First-principles data

[rev-vdW-DF2] *BI3 → *BI2 + *I over Mo(321) (remark: this method missed its lab check; the saddle is mainly another motion than the bond's breaking; a reactant or product has no intact minimum; further bonds break past the saddle): transition-state energy referenced to the vapor-phase reactant = -2.14 eV
[GGA-PBEsol] Cu [#225], antimony as a solute on the (111) face, unreconstructed, with the B step (close-packed, with a triangular microfacet), on the vicinal (332) surface with terraces 11.7 Å wide, one Sb per 7.6 Å of step, with Sb in place of a top-layer Cu atom in the terrace's middle: z − z(unrelaxed terrace) = 0.50 angstrom, shortest antimony-copper distance = 2.62 angstrom
[DD-RSH-CAM] MgAl2O4 spinel [Fd-3m], Ca on Al's site (remark: a lower state may be missing; a further charge may be stable; this method missed its lab check): most positive stable charge state = 1 e, q_min (lowest stable charge state) = -1 e
[GGA-PBEsol] grain boundary diffusion of P along the Σ3(111)[1-10] symmetric tilt boundary of fcc Ir (remark: the same calculation in r2SCAN missed its lab check): segregation energy relative to the most stable site in bulk Ir (negative = favourable) = -0.20 eV
[harmonic transition-state theory on r2SCAN+rVV10//rev-vdW-DF2] the reaction SiHCl3* → SiHCl2* + Cl* on Si-terminated tetragonal MoSi2(112) precovered with 1.8 C6H6 per nm², 1.65 nm² cell (remark: the same calculation in rev-vdW-DF2 missed its lab check on clean surfaces' barriers; a lower path may have been missed; the saddle is mainly another motion than the bond's breaking): log10 of the forward rate coefficient in s⁻¹ at 200 °C = 6.5, log10 of the forward rate coefficient in s⁻¹ at 300 °C = 7.5, log10 of the forward rate coefficient in s⁻¹ at 400 °C = 8.2, log10 of the probability of reaction per impinging gas molecule at 300 °C, provided the layer does not block it = -3.4
[PBE0-D3(BJ)//ωB97X-D3(BJ)] gas-phase reaction Ru(C2H5)Cp(CO)2 + SiH3NHSiH3 → Ru(N(SiH3)2)Cp(CO)2 + C2H6, second reactant: a molecular model of an imide bridge; surface modeled: silicon nitride (remark: not checked against measurements): reaction enthalpy ΔH_r (298 K) = -12.7 kJ/mol
[HSE06 on r2SCAN geometries] amorphous Nb2O5 with one added Rh atom, charge +1, Fermi level at mid-gap, mean over cells' lowest sites (remark: not checked against measurements; a learned potential made the glass; the glass settled further in some cells): incorporation energy relative to an isolated Rh atom = -4.17 eV
[RPBE ΔSCF on r2SCAN+rVV10 geometries] clean (010) face of orthorhombic NiSi (Pnma, shortest axis b), surface Ni atom (bonded to 5 Si, and to I and Ti of the adsorbate; level with the adsorbate-free surface's top heavy atom) beside intact adsorbed TiI4, coverage 0.89 per nm² (remark: its lab check passed, but had no case like this; the thin slab distorts; the surface is metastable, as it has a lower form; partly dissociated, with a bond stretched by over 18%; at best metastable, as a reacted form is lower): Ni 2p3/2 core-level shift with respect to the substrate line = -0.97 eV
[LAK on r2SCAN geometries] amorphous In-Ga mixed oxide with a molar In-to-Ga ratio of 1:1, In atom (bonded to 5 O at 2.05 to 2.38 Å), defect-free, quenched sample 6 (remark: such values missed their lab check, which had only other elements; a learned potential made the glass): QCC C_Q for In-115 = -85 MHz
[rev-vdW-DF2] bare wurtzite ZnO(10-10), ordered monolayer of the phosphonic acid C10H6F17O3P (R-PO(OH)2 → RPO3H* + H*, R = 1H,1H,2H,2H-perfluorodecyl, H* on a surface anion), 1.99 molecules per nm², 1 per cell (remark: this kind of calculation missed its lab check): monolayer thickness (top atom of the uncoated surface to top atom of the molecules, excluding H) = 10.6 angstrom
[r²SCAN] amorphous In-Zn oxide (In:Zn = 1:1), O atom (bonded to 3 In and 1 Zn; 3.41 Å from the defect) at interstitial H (charge -1; as H on metal; nearest metals Zn at 1.6 Å, In at 2.0 Å, Zn at 2.4 Å, Zn at 2.7 Å and Zn at 3.1 Å) (remark: such values missed their lab check; a learned potential made the glass; usually not the lowest form at this charge; includes a lasting rearrangement of the glass; the sign means little, as η is near 1): electric quadrupole coupling constant C_Q of the O-17 nucleus = -1.22 MHz, asymmetry parameter η of the electric field gradient tensor = 0.99
[r2SCAN+rVV10] alpha-cristobalite SiO2 (101) surface carrying 4.9 × 10¹⁴ single silanols/cm², band of the bend of OH bonded to Si (mixed with the Si-O stretch of OH bonded to Si; motion of the slab's own bonds; the higher in wavenumber of 2 such; one mode per cell) at the reacting site after the step O-HfCl3* + iPrOH → O-HfCl2(OiPr)* + HCl (earlier: HfCl4 binds at O-H and loses Cl as HCl), 1.6 nm² cell (remark: such values missed their lab check in r2SCAN+rVV10; the product may have lower forms): harmonic vibrational frequency = 978 cm⁻¹
[RPBE ΔSCF on r2SCAN+rVV10 geometries] pristine platinum (111) substrate, C atom (in CH3; bonded to 3 H, and to Pt of the surface; one of 2 alike) of reacted GaMe3 (split into CH3Ga (on Pt) and 2 × CH3 (on Pt)), coverage 0.94 per nm² (remark: not checked against measurements; other products may be lower): E_B(C 1s) + Φ(adsorbate-free surface) − E_B(C 1s, C bonded to 3 H and Ga in gas-phase GaMe3) = -0.97 eV
[DD-r2SCAN] 4H-SiC [P63mc], Ti on Si's site next to a vacancy of Si, on the hexagonal site of Si and the quasi-cubic site of Si, net spin 2 μB at charge -2 and 1 μB at charge -3 (remark: from an extrapolated curve; such barriers missed their lab check, and real ones can be far lower): height of the crossing point above the initial-state minimum in the configuration coordinate diagram, electron capture at q = -2 = 0.07 eV
[r2SCAN+rVV10] perovskite SrHfO3 with 1 Zn substituting for Hf and 1 O vacancy per 8 formula units, lowest arrangement found, stress-free, space group P1, pseudocubic axes a ≤ b ≤ c (remark: not checked against measurements): a-axis length = 4.058 angstrom, cell parameter along the b axis = 4.065 angstrom, c = 4.072 angstrom, cell volume per formula unit = 67.17 Å³, mean interoctahedral B–X–B bond angle = 158.3 deg, maximum deviation of the cell angles from 90° = 0.1 deg
[PBEsol ΔSCF on r2SCAN+rVV10 geometries] bare anatase TiO2(101), Si atom (in ClH2Si; bonded to 2 H and Cl, and to O of the surface) of reacted SiH2Cl2 (split into ClH2Si (on O and Ti) and Cl (on Ti)), coverage 0.86 per nm² (remark: not checked against measurements; other products may be lower): Si 2p3/2 CLS (reference: Si bonded to 2 H and 2 Cl in SiH2Cl2 gas) = -1.66 eV